DFT results

At the r²SCAN+rVV10 level, the reaction O-W(NtBu)2(NMe2)* + NH3 → O-W(NtBu)(NH2)(NHtBu)(NMe2)* (addition across a double bond; following O-H* + W(NtBu)2(NMe2)2 → O-W(NtBu)2(NMe2)* + HNMe2; the grafted W is bonded to one O of the surface) on OH-terminated α-cristobalite SiO2(101) with 4.9 OH nm⁻² as single silanols (cell area 1.63 nm²) (remark: charges from the smooth valence density) shows a Bader net charge of the atoms supplied by the gas, at the transition state of -0.08 e and a q_Bader of the atoms that came from the gas, with the products adsorbed of -0.14 e.

According to r²SCAN+rVV10, the etch step (*N)2(*NH)TiF + HCl(g) → (*N)2TiClF···*NH2 (HCl adding across the Ti-N back bond (to *NH); Ti in place of the reacting Si atom) on (0001) face of beta-Si3N4 carrying 6.0 NH2 and 6.0 NH groups per square nanometer (cell area 1.50 nm²) (remark: charges from the smooth valence density) has a total Bader charge of the atoms that came from the gas (after the step, with any gaseous product gone) of -0.23 e.